Computed values

Within r2SCAN meta-GGA, neutral antisite As on the P sublattice (AsP) (next to 3 As, 2 Nb and 1 Ta) in Ta$_2$Nb$_2$As$_5$P$_3$ in Cm (periodic cell with 36 atoms) is found to have an avg. 1NN radial relaxation around the defect (+ outward, − inward) of 0.035 Å and a maximum host-atom displacement of 0.101 Å.

Within r2SCAN meta-GGA, a neutral missing Pd atom (VPd) (next to 3 Ag, 6 Pd and 5 Sc) in Sc$_3$Pd$_4$Ag in R$\bar{3}$m (periodic cell with 32 atoms) is found to have an avg. 1NN radial relaxation around the defect (+ outward, − inward) of -0.029 Å and a maximum host-atom displacement of 0.109 Å.

Within r2SCAN meta-GGA, a neutral missing Ba atom (VBa) (18-fold site) in Ba$_3$Au$_9$Sn$_2$ in C2/m (periodic cell with 28 atoms) is found to have an avg. 1NN radial relaxation around the defect (+ outward, − inward) of -0.050 Å and a maximum host-atom displacement of 0.231 Å.

Neutral antisite Co on the Ag sublattice (CoAg) (next to 4 Ag, 4 Co and 4 Ir) in IrCo$_3$Ag$_3$Cu in P$\bar{4}$m2 (periodic cell with 32 atoms) was studied in DFT (PBEsol), where its avg. 1NN radial relaxation around the defect (+ outward, − inward) equals -0.071 Å and its maximum host-atom displacement equals 0.105 Å.

Neutral antisite Mg on the Ru sublattice (MgRu) in Mg$_2$RuSn in P6$_3$/mmc (periodic cell with 32 atoms) was studied in r2SCAN meta-GGA, where its avg. 1NN radial relaxation around the defect (+ outward, − inward) equals 0.107 Å and its maximum host-atom displacement equals 0.110 Å.

Neutral antisite Mg on the Zr sublattice (MgZr) (site 2 of 2) in MgZr$_3$N in Pmmm (periodic cell with 30 atoms) was studied in r2SCAN meta-GGA, where its avg. 1NN radial relaxation around the defect (+ outward, − inward) equals -0.073 Å and its maximum host-atom displacement equals 0.077 Å.

Neutral antisite S on the Te sublattice (STe) in Sc$_2$TeS in R3m (periodic cell with 28 atoms) was studied in r2SCAN meta-GGA, where its avg. 1NN radial relaxation around the defect (+ outward, − inward) equals -0.130 Å and its maximum host-atom displacement equals 0.161 Å.

Within r2SCAN+D3(BJ), a neutral V vacancy in Hf2VS4Se2 in P-3m1 (36-atom cell) is found to have an avg. 1NN radial relaxation around the defect (+ outward, − inward) of -0.037 Å and a maximum host-atom displacement of 0.115 Å.

Within r2SCAN meta-GGA, neutral antisite P on the As sublattice (PAs) (site 3 of 4) in In$_7$PAs$_4$Sb$_2$ in P1 (periodic cell with 28 atoms) is found to have an avg. 1NN radial relaxation around the defect (+ outward, − inward) of -0.060 Å and a maximum host-atom displacement of 0.066 Å.

Within r2SCAN meta-GGA, a neutral N vacancy (next to 4 Ti and 2 Zr) in CrTi2ZrN4 in P4/mmm (32-atom cell) is found to have an avg. 1NN radial relaxation around the defect (+ outward, − inward) of 0.085 Å and a maximum host-atom displacement of 0.119 Å.

Neutral antisite Zr on the Hf sublattice (ZrHf) in Hf$_2$Zr$_3$Sb$_3$ in P6$_3$/mcm (periodic cell with 32 atoms) was studied in r2SCAN meta-GGA, where its avg. 1NN radial relaxation around the defect (+ outward, − inward) equals 0.007 Å and its maximum host-atom displacement equals 0.014 Å.

A neutral missing Ru atom (VRu) (site 2 of 3) in Ti$_2$Ru$_3$Sb$_2$ in R3m (periodic cell with 28 atoms) was studied in r2SCAN meta-GGA, where its avg. 1NN radial relaxation around the defect (+ outward, − inward) equals -0.044 Å and its maximum host-atom displacement equals 0.129 Å.

Within r2SCAN meta-GGA, a neutral missing N atom (VN) (4-fold site) in Li$_4$Ca$_3$Si$_2$N$_6$ in C2/m (periodic cell with 30 atoms) is found to have an avg. 1NN radial relaxation around the defect (+ outward, − inward) of 0.049 Å and a maximum host-atom displacement of 0.265 Å.

Within r2SCAN meta-GGA, a neutral missing Ir atom (VIr) in Ca$_2$IrRh$_3$ in R$\bar{3}$m (periodic cell with 24 atoms) is found to have an avg. 1NN radial relaxation around the defect (+ outward, − inward) of 0.046 Å and a maximum host-atom displacement of 0.087 Å.

Neutral antisite N on the Al sublattice (NAl) in AlBN$_2$ in P3m1 (periodic cell with 36 atoms) was studied in r2SCAN meta-GGA, where its avg. 1NN radial relaxation around the defect (+ outward, − inward) equals -0.080 Å and its maximum host-atom displacement equals 0.285 Å.

Neutral antisite In on the Ir sublattice (InIr) in IrInO$_4$ in P2$_1$/c (periodic cell with 24 atoms) was studied in r2SCAN meta-GGA, where its avg. 1NN radial relaxation around the defect (+ outward, − inward) equals 0.150 Å and its maximum host-atom displacement equals 0.181 Å.

Within r2SCAN meta-GGA, a neutral missing La atom (VLa) in CaLaN$_4$ in C2 (periodic cell with 24 atoms) is found to have an avg. 1NN radial relaxation around the defect (+ outward, − inward) of 0.078 Å and a maximum host-atom displacement of 0.164 Å.

A neutral Cr-on-V antisite in V2Cr3 in I4/mmm (25-atom cell) was studied in r2SCAN meta-GGA, where its avg. 1NN radial relaxation around the defect (+ outward, − inward) equals -0.012 Å and its maximum host-atom displacement equals 0.022 Å.

Within r2SCAN meta-GGA, neutral antisite Mn on the Pd sublattice (MnPd) in MnPdCu$_4$ in F$\bar{4}$3m (periodic cell with 24 atoms) is found to have an avg. 1NN radial relaxation around the defect (+ outward, − inward) of 0.005 Å and a maximum host-atom displacement of 0.064 Å.

Within r2SCAN meta-GGA, a neutral missing Ag atom (VAg) in AuAg$_2$Sn in P4/mmm (periodic cell with 32 atoms) is found to have an avg. 1NN radial relaxation around the defect (+ outward, − inward) of -0.054 Å and a maximum host-atom displacement of 0.099 Å.

Within r2SCAN meta-GGA, a neutral missing B atom ($\mathrm{Va_{B}}$) (site 2 of 2) in ScV$_3$B$_8$ in P6/mmm (periodic cell with 48 atoms) is found to have an avg. 1NN radial relaxation around the defect (+ outward, − inward) of -0.030 Å and a maximum host-atom displacement of 0.056 Å.

Within r2SCAN meta-GGA, a neutral Ca vacancy in SrCa2LaNi in P4/mmm (30-atom cell) is found to have an avg. 1NN radial relaxation around the defect (+ outward, − inward) of 0.078 Å and a maximum host-atom displacement of 3.552 Å.

Within HSE06 hybrid DFT, a neutral missing N atom (VN) (2-fold site) in BaN$_3$Cl in P2$_1$/m (periodic cell with 30 atoms) is found to have an avg. 1NN radial relaxation around the defect (+ outward, − inward) of -0.591 Å and a maximum host-atom displacement of 0.742 Å.

Within DFT (PBEsol), a neutral missing Sb atom (VSb) (site 1 of 4) in CdIn$_4$Sb$_4$Se in Cm (periodic cell with 30 atoms) is found to have an avg. 1NN radial relaxation around the defect (+ outward, − inward) of -0.512 Å and a maximum host-atom displacement of 0.566 Å.